Simulation summary

At the PBE+U level, BaNd2Mn2O7 (I4/mmm) shows a formation energy from the elements of -2.97 eV atom⁻¹.